First-principles data

When holes in Ba3In2O5Se (space group P4/mmm, No. 123) is calculated with HSE06+SOC, the Seebeck coefficient at 300 K (doping 1e+18 per cm³) is 527 μV/K, the Seebeck coefficient at 300 K (doping 1e+19 per cm³) is 329 μV/K, the Seebeck coefficient at 300 K (doping 1e+20 per cm³) is 140 μV/K and the Seebeck coefficient at 300 K (doping 1e+21 per cm³) is 56 μV/K.

We ran r2SCAN+U on Ag2FeAlO4 (space group P-3m1) (at 300 K) and found that its median free path (heat carriers) is 48 nm, its median speed (heat carriers) is 3.8 km/s and its median lifetime (heat carriers) is 13 ps.